Calculated properties

When Sc replacing Hf next to N replacing O in HfZrO₄ (HZO) (space group Pc) (polar orthorhombic phase, Hf and Zr in alternate (001) planes, charge +1, spin 1/2, on the O site with 2 Hf and 1 Zr at a mean 2.11 Å, about C1 symmetry, nucleus: Sc with 6 O at 2.00 to 2.27 Å and 1 N at 2.08 Å, part of the defect, 2.08 Å from the atom with the most spin) is calculated with r²SCAN on HSE06 geometries (remark: transition-metal guests' couplings missed their lab check), the isotropic ⁴⁵Sc hyperfine coupling constant A_iso is -11.1 MHz and the b(⁴⁵Sc) (where A_∥ = a + 2b) is 3.42 MHz.
When Sc replacing Si in 4H-silicon carbide (4H polytype, charge 0, spin 1/2, on the quasi-cubic site of Si, about Cs symmetry, nucleus: Sc with 4 C at 2.10 to 2.16 Å, part of the defect, 2.16 Å from the atom with the most spin) is calculated with r²SCAN on HSE06 geometries (remark: transition-metal guests' couplings missed their lab check), the isotropic ⁴⁵Sc hyperfine coupling constant A_iso is 27.5 MHz and the b(⁴⁵Sc) (where A_∥ = a + 2b) is 29.2 MHz.